According to DFT (r2SCAN), CsVN2 (Fd-3m) has a calculated energy gap of 0.8 eV.